reaction Sc(SiH3)Cl2(g) + e⁻ → ScCl2(g) + SiH3⁺(g) + 2e⁻
functional: CCSD(T)//ωB97X-D3(BJ)
remark: not checked against measurements
thermodynamic threshold energy at 0 K: 10.78 eV

amorphous Si3N4 with 4.3×10¹⁴ cm⁻² NH2 and 4.3×10¹⁴ cm⁻² NH, reaction [C6H4N3]* + Ru(tmm)(CO)3 → [C6H4N3]Ru(tmm)(CO)2* + CO (Ru(tmm)(CO)3 = tricarbonyl(trimethylenemethane)ruthenium) at a full inhibitor layer of benzotriazole (bound by benzotriazole + NH2* → C6H4N3* + NH3; 3.4 per nm²), 1.16 nm² cell, gas at 10 Pa
functional: transition-state theory on r2SCAN+rVV10
remark: not checked against measurements; from a constrained structure, not a true saddle; its edge-sharing tetrahedra may be unusually reactive; one patch of a glass that a learned potential made; the slab has a lower form; with estimated vibrations
base-10 logarithm of the Arrhenius A factor for reaction from the adsorbed precursor state in s⁻¹ at 250 °C: 13.5
log10 of the forward rate constant from the adsorbed state (s⁻¹) at 250 °C: -25.0

gas-phase ion-pair formation e⁻ + MoCl4(OEt) → MoCl4⁻ + OEt⁺ (rearranged) + e⁻
functional: ωB97M-V//ωB97X-D3(BJ)
remark: not checked against measurements; far from the other functionals
thermodynamic threshold energy at 0 K: 5.52 eV

Lu-Pd-Ga compound Lu3Pd2Ga9 (space group No. 71), r2SCAN structure, axes a < b < c
functional: HSE06
areal ballistic conductance for transport normal to the (001) plane: 0.167 ×10¹⁵ S/m²
areal ballistic conductance for transport normal to the (100) plane: 0.216 ×10¹⁵ S/m²
areal ballistic conductance for transport normal to the (010) plane: 0.180 ×10¹⁵ S/m²
areal ballistic conductance for transport normal to the (110) plane: 0.218 ×10¹⁵ S/m²
areal ballistic conductance for transport normal to the (101) plane: 0.211 ×10¹⁵ S/m²
areal ballistic conductance for transport normal to the (011) plane: 0.191 ×10¹⁵ S/m²

cubic Y2O3 (space group No. 206), oxygen-site vacancy, charge +1, spin 1/2, about C1 symmetry, nucleus: O with 4 Y at 2.21 to 2.37 Å, 2.21 Å from the atom with the most spin
functional: DD-PBE0 on HSE06 geometries
a_iso(¹⁷O): -11.5 MHz
anisotropic ¹⁷O hyperfine coupling constant b (A∥ = a + 2b): -3.07 MHz
¹⁷O quadrupolar coupling constant CQ: 0.85 MHz
N↑ − N↓ in the atom's Voronoi cell: 0.049 electrons

Al2SiO5 (amorphous), reaction Al-O + H2O → Al-OH + H-O of one molecule with one Al-O bond, at one 1.87 Å bond picked as typical, with the attacked Al bonded to 5 O, and the leaving O to 4 Al at angles of 84°, 123° and 138° to the bond
functional: PBE0-D3(BJ) on r2SCAN+rVV10 geometries
remark: barely checked against measurements; a learned potential made the glass; other bonds change too; probably about 0.2 eV too low, to judge by coupled cluster on molecules; the search is unsure in glasses with a metal; the highest of 2 saddles; includes the molecule's move from another atom, where it may react more easily
transition-state energy above the molecule's lowest state beside the bond: 2.18 eV

reactant complex of the gas-phase protolysis Ir(acac)(CO)2 + HN(CH3)2 → Ir(N(CH3)2)(CO)2 + Hacac, singlet; Hacac: acetylacetone (enol), acac: acetylacetonate
functional: ωB97X-D3(BJ)
distance between the Ir and O atoms whose bond is broken in the reaction: 2.02 angstrom
Mayer bond order of the Ir–O bond broken in the reaction: 0.46
distance between the H and N atoms whose bond is broken in the reaction: 1.04 angstrom
Mayer bond order of the H–N bond broken in the reaction: 0.89
Ir-N bond distance (bond that forms during the reaction): 2.13 angstrom
Mayer bond index of the Ir-N bond that the reaction creates: 0.48

gaseous vinyltrimethylsilane (SiMe3(vinyl)), C atom (bonded to 2 H and C), isolated molecule
functional: r2SCAN ΔSCF on r2SCAN+rVV10 geometries
C 1s XPS binding energy on the vacuum scale with single-line experimental calibration: 290.19 eV
carbon 1s core-electron binding energy shift (ΔCEBE) from C bonded to 4 H in gaseous CH4: -0.65 eV
initial-state contribution to the carbon 1s chemical shift from carbon with 4 bonded hydrogen neighbours in CH4 vapour: 0.60 eV
final-state component ΔE_final of the C 1s shift from C bonded to 4 H in CH4 gas: -1.25 eV

Na-Sn compound Na5Sn2 (space group No. 166), r2SCAN structure
functional: r2SCAN
⟨vF⟩: 5.89 ×10⁵ m/s

Pd-Hg compound PdHg (space group No. 198)
functional: r2SCAN
cell parameter a: 5.253 angstrom
measured: a = 5.22 Å (FeSi type (B20))

a-InGaZnO4, O atom (bonded to 2 In and 1 Ga; 2.62 Å from the defect) at interstitial H (charge -1; as H on metal; nearest metals In at 1.8 Å, Zn at 2.0 Å, In at 2.2 Å, In at 2.7 Å and Zn at 2.8 Å)
functional: r2SCAN
remark: not checked against measurements; a learned potential made the glass; usually not the lowest form at this charge; without the cell's charged background, about 0.2 eV higher per unit of positive charge; with the core hole its sign may differ
initial-state oxygen 1s core-electron binding energy minus its mean value in the film without defects: -0.13 eV
O 1s binding energy shift without final-state effects, relative to the same atom in the absence of the defect: -0.11 eV

h-BN-like AlN with 16.7% In substitution on the cation sublattice, layers constrained to be planar, clamped to the wurtzite phase's (0001) plane at +1% biaxial strain, one quasi-random Al40In8N48 cell
functional: LDA
remark: not checked against measurements
a-axis lattice constant: 3.185 angstrom
c: 4.538 angstrom

gas-phase ion-pair formation e⁻ + MoCp(OH)2 → MoCp(OH)⁺ + OH⁻ + e⁻
functional: B2GP-PLYP-D3(BJ)//ωB97X-D3(BJ)
remark: not checked against measurements; a ground state's spin is unsure
thermodynamic threshold energy at 0 K: 8.05 eV

ScAl7N8 (scandium aluminum nitride) (space group No. 8), interstitial boron, an ordered alloy
functional: r2SCAN
remark: the spin is unsure; a lower state may be missing
μ_B in the PAW sphere at defect charge state q = +2: 0.28 μ_B
μ_B in the PAW sphere at defect charge state q = -1: 0.33 μ_B
μ_B in the PAW sphere at defect charge state q = -2: 0.17 μ_B

amorphous oxide of In and Ga in the atomic ratio 1:2, O atom (bonded to 1 In and 3 Ga; 2.47 Å from the defect) at an O vacancy (charge 0; the missing O was bonded to 1 In and 3 Ga; nearest metals In at 1.8 Å, Ga at 1.9 Å, Ga at 2.3 Å, Ga at 2.3 Å and Ga at 3.2 Å)
functional: r2SCAN
remark: such values missed their lab check; a learned potential made the glass
¹⁷O QCC (C_Q): 2.77 MHz
quadrupolar asymmetry parameter ηQ: 0.37

SiO2 film on the Si(001) substrate in model 4, mean line of the regular Si atoms inside the Si in a stack
functional: HSE06 ΔSCF
remark: one small model of the interface
binding-energy separation between the Si 2p core level and the VBM of Si (calibrated with one measured line): 99.18 eV